First-principles data

* ThNi (space group Pnma): r²SCAN largest site-resolved magnetic moment 0.05 Bohr magnetons, μ_0M_s 0.03 T, spin polarization ratio at the Fermi energy (absolute value) 10 %
* SnS, doped with 10^19.43 cm⁻³ Na and 10^19.4 cm⁻³ Pb, grown at 300 °C with anion share 1: r2SCAN (remark: in holes, at the solubility limit) log₁₀(doping limit/cm⁻³) 20.10
* Pd(IO$_{3}$)$_{2}$ (space group P$\bar{1}$): HSE06 computed energy gap 2.84 eV
* BaLaCu$_{3}$ (space group R$\bar{3}$m): r²SCAN formation energy per atom -0.13 eV per atom
* VNi$_{2}$Pt$_{7}$ (space group Pm): r²SCAN V/N 14.4 A^3/atom
* CsPt$_{2}$Sn (space group R$\bar{3}$m): PBE density 8.54 g/cm³, energy above the convex hull of competing phases -5 meV per atom, cohesive energy 4.07 eV per atom, total DOS at the Fermi energy 0.34 per eV per atom
* bulk Si + 3 H − 1 Si (q = +1, config. 982193): PBEsol E − E$_{initial}$ -2.23 eV
* ThAlCN (space group P4/nmm): r2SCAN+rVV10 density 7.83 g/cm³, cohesive energy 6.52 eV per atom